Computed values

1. monoclinic Ge4SSeTe2 (Pm, monoclinic): rev-vdW-DF2 mean spacing of the layers 11.37 Å
2. AlTaO4 (C2/c), (010) surface, 15.0 Å film: RPBE (remark: doubtful: it includes the strain energy of another functional's geometry) surface energy 1.12 J/m²